DFT results

[r²SCAN] Ag8Al [I4/mmm]: density = 9.642 g/cm³, mean distance to the nearest neighbour = 2.844 Å, lattice constant a = 8.642 Å, lattice constant c = 4.104 Å, mean distance from Ag to its 12 nearest neighbours = 2.891 Å
[r2SCAN+rVV10] Sc4ZrCu [P4/mmm], neutral scandium-on-copper antisite (ScCu), supercell size: 24 atoms: density of states within about 0.4 eV of the Fermi level = 1.372 states/eV per atom
[SevenNet-0+D3(BJ) (machine-learned potential)] Ag6GeSO8 [I4_1/amd]: formation energy = -0.79 eV/atom
[r²SCAN] V6Ni7 [R-3m], neutral vanadium monovacancy (v(V)) (14-fold site), supercell size: 52 atoms (remark: doubtful): largest shift of a host atom = 1.091 Å
[vdW-DF2] Hf2PtSe3Te3 [Cm], 2D form, N = 2 layers (remark: doubtful: the cells may differ in a second way, such as a distortion that only some of them made, so their differences needn't come from the stated change): electron affinity = 4.67 eV
[GGA-PBEsol] Ti4TlIn3Sn4 [Cm]: formation energy = -0.18 eV/atom
[HSE] KPtF6, film with its surfaces parallel to the (11-20) planes, ~7 Å thick, outermost F replaced by H: work function = 7.88 eV
[r2SCAN+rVV10] ordered In0.75Ga0.25Se0.75S0.25, lead substitutional on gallium (PbGa) in a sheet, 1 of 4 replaced: substitution energy = 1.40 eV